Computed values

## 3-atom bismuth cluster on the (111) surface of silicon, each top Si atom capped by one H, lowest flat-lying form
r2SCAN+rVV10 results
minimum Bi–Bi distance within the cluster: 2.86 angstrom
nearest-neighbour distance to surface H: 2.97 angstrom
Q_Bader of the cluster: 0.10 e
sum of the Hirshfeld spin moments of the cluster atoms: 0.9 Bohr magnetons
cluster–support adhesion energy, E_adh (gas-phase cluster fixed in the adsorbed geometry as reference, positive for binding): 0.43 eV

## a 5-atom Bi cluster on monolayer h-BN, lowest heaped or upright form
r2SCAN+rVV10 results
minimum Bi–Bi distance within the cluster: 2.96 angstrom
nearest-neighbour distance to surface B: 3.57 angstrom
Q_Bader of the cluster: 0.07 e
sum of the Hirshfeld spin moments of the cluster atoms: 0.9 Bohr magnetons
cluster–support adhesion energy, E_adh (gas-phase cluster fixed in the adsorbed geometry as reference, positive for binding): 0.63 eV

## Bi cluster with 5 atoms on Ti(0001), lowest flat-lying form
GGA-PBEsol results
remark: the program warned about an electronic state; the slab's magnetism may be an artefact
minimum Bi–Bi distance within the cluster: 3.19 angstrom
nearest-neighbour distance to surface Ti: 2.69 angstrom
sum of the Hirshfeld spin moments of the cluster atoms: 0.0 Bohr magnetons
cluster–support adhesion energy, E_adh (gas-phase cluster fixed in the adsorbed geometry as reference, positive for binding): 16.92 eV

## a 3-atom Bi cluster on Ta(110), lowest flat-lying form
r2SCAN+rVV10 results
minimum Bi–Bi distance within the cluster: 3.22 angstrom
nearest-neighbour distance to surface Ta: 2.85 angstrom
Q_Bader of the cluster: -1.16 e
sum of the Hirshfeld spin moments of the cluster atoms: 0.0 Bohr magnetons
cluster–support adhesion energy, E_adh (gas-phase cluster fixed in the adsorbed geometry as reference, positive for binding): 10.04 eV

## Bi_6/W₂N(001), tetragonal β-Mo₂N prototype, unterminated, lowest heaped or upright form
GGA-PBEsol results
remark: the surface is metastable, as it has a lower form
minimum Bi–Bi distance within the cluster: 2.86 angstrom
nearest-neighbour distance to surface W: 2.93 angstrom
Q_Bader of the cluster: -0.70 e
sum of the Hirshfeld spin moments of the cluster atoms: 0.0 Bohr magnetons
cluster–support adhesion energy, E_adh (gas-phase cluster fixed in the adsorbed geometry as reference, positive for binding): 14.30 eV

## Bi_5 cluster on the clean m-HfO₂(-111) surface, lowest heaped or upright form
r2SCAN+rVV10 results
minimum Bi–Bi distance within the cluster: 2.97 angstrom
nearest-neighbour distance to surface O: 2.81 angstrom
Q_Bader of the cluster: 0.26 e
sum of the Hirshfeld spin moments of the cluster atoms: 0.7 Bohr magnetons
cluster–support adhesion energy, E_adh (gas-phase cluster fixed in the adsorbed geometry as reference, positive for binding): 1.95 eV

## Bi6 cluster adsorbed on the bare (100) surface of distorted cubic TaN, lowest flat-lying form
GGA-PBEsol results
remark: a soft, vacancy-free slab, unlike the real crystal
minimum Bi–Bi distance within the cluster: 3.02 angstrom
nearest-neighbour distance to surface Ta: 2.99 angstrom
Q_Bader of the cluster: -1.03 e
sum of the Hirshfeld spin moments of the cluster atoms: 0.0 Bohr magnetons
cluster–support adhesion energy, E_adh (gas-phase cluster fixed in the adsorbed geometry as reference, positive for binding): 9.81 eV

## Bi cluster with 6 atoms on Mo(110), lowest flat-lying form
r2SCAN+rVV10 results
minimum Bi–Bi distance within the cluster: 3.28 angstrom
nearest-neighbour distance to surface Mo: 2.77 angstrom
Q_Bader of the cluster: -1.21 e
sum of the Hirshfeld spin moments of the cluster atoms: 0.0 Bohr magnetons
cluster–support adhesion energy, E_adh (gas-phase cluster fixed in the adsorbed geometry as reference, positive for binding): 20.74 eV

## Bi_3 cluster on the clean AlN(10-10) surface, lowest heaped or upright form
r2SCAN+rVV10 results
minimum Bi–Bi distance within the cluster: 2.86 angstrom
nearest-neighbour distance to surface N: 2.24 angstrom
Q_Bader of the cluster: -0.16 e
sum of the Hirshfeld spin moments of the cluster atoms: 0.8 Bohr magnetons
cluster–support adhesion energy, E_adh (gas-phase cluster fixed in the adsorbed geometry as reference, positive for binding): 3.21 eV

## bismuth cluster (n = 3) on a monolayer WSe₂ support, lowest heaped or upright form
r2SCAN+rVV10 results
minimum Bi–Bi distance within the cluster: 2.86 angstrom
nearest-neighbour distance to surface Se: 3.68 angstrom
Q_Bader of the cluster: 0.08 e
sum of the Hirshfeld spin moments of the cluster atoms: 1.0 Bohr magnetons
cluster–support adhesion energy, E_adh (gas-phase cluster fixed in the adsorbed geometry as reference, positive for binding): 0.46 eV

## Bi_5 on clean α-Al₂O₃(0001), lowest flat-lying form
r2SCAN+rVV10 results
remark: the flat form isn't level
minimum Bi–Bi distance within the cluster: 2.93 angstrom
nearest-neighbour distance to surface O: 2.31 angstrom
Q_Bader of the cluster: 0.10 e
sum of the Hirshfeld spin moments of the cluster atoms: 0.9 Bohr magnetons
cluster–support adhesion energy, E_adh (gas-phase cluster fixed in the adsorbed geometry as reference, positive for binding): 3.12 eV